Simulation summary

| Formula | Space group | System | Theory | Remark | Result |
|---|---|---|---|---|---|
| KSrAs | P4/nmm, no. 129 | keeping the KSrSb lattice | PBEsol | - | CBM effective mass 0.18 m_0 |
| Sn₂MgO₃ | Pmn2₁, no. 31 | (001) biaxial strain, ε = +1% | r2SCAN | - | strong-absorption onset (α = 10 μm⁻¹) 2.161 eV; reflectance (589 nm) 24.54 %; n at 589 nm 2.897; optical constant k at λ = 589 nm 0.411; n at 193 nm 1.724; optical constant k at λ = 193 nm 1.046 |
| AgNCO | R3m | on the lattice of NaNCO | G0W0+BSE | - | binding energy E_bind of the lowest momentum-direct exciton 0.675 eV; index of refraction n at a wavelength of 589 nm accounting for electron-hole attraction 1.838 |
| urea phase IV (CH₄N₂O) | - | at 1 GPa | rVV10 | doubtful | CBM effective mass 1.03 m_0 |
| SnCd₂S₂Se | I4mm, no. 107 | - | PBEsol | - | formation energy from the elements -0.48 eV per atom |
| RbBe₄As₂P | C2/m, no. 12 | - | SevenNet-0 (machine-learned potential) | - | Voigt–Reuss–Hill shear modulus 19.82 GPa; isotropic Young's modulus in the Voigt–Reuss–Hill (VRH) scheme 51.64 GPa; elastic modulus C11 68.72 GPa; elastic modulus C12 29.87 GPa; elastic modulus C13 27.48 GPa; elastic modulus C33 87.96 GPa |
| TiPt₇ | P-6m2, no. 187 | - | r2SCAN | - | mass density 19.23 g/cm^3; average nearest-neighbour interatomic distance 2.756 Å; a-axis length 5.530 Å; lattice constant c 4.608 Å; average distance from the Pt site to its 12 nearest neighbors 2.784 Å |
| CoIr4Zn | P4/mmm | on the lattice of CoPt4Zn | vdW-DF2 | - | magnetization M 0.24 μB/atom |
| PbRuO₃ | P2₁/m, no. 11 | at 8 GPa | HSE06+D3 | - | atomic volume 12.2 Å^3/atom |
| Zn₄SnGeO₈ | C2/m, no. 12 | - | rigid-ion Morse (force field) | - | lowest zone-centre optic mode frequency (negative when imaginary) 111.8 cm-1 |
| Sb₃NbO₇ | C222₁, no. 20 | - | mBEEF | - | hole effective mass mh* harmonically averaged over directions 0.946 m_0 |
| Cd₅SSeTe₃ | R3m, no. 160 | R3m-type order, 21% pairs of dissimilar atoms | r2SCAN | - | atomic volume 31.9 Å^3/atom |
| InAl₅P₂Bi₄ | Cm, no. 8 | - | HSE06 | - | theoretical band gap 0.00 eV |
| W3MoO12 | I4mm | +1.2% uniaxial strain along [100] | PBEsol | - | median optical transition energy 4.141 eV; strain energy 2.811 meV/atom; uniaxial tensile stress (negative in compression) 5.590 GPa |
| In₂Ga₄SeS₅ | Cm, no. 8 | - | SevenNet-l3i5+D3(BJ) (machine-learned potential) | without LO-TO splitting | top zone-centre optical mode 326 cm-1 |
| In4Al2Sb3As3 | P3m1 | - | PBEsol | - | reflectance (589 nm) 43.10 %; n at 589 nm 4.600; optical constant k at λ = 589 nm 0.989; n at 193 nm 0.862; optical constant k at λ = 193 nm 2.203 |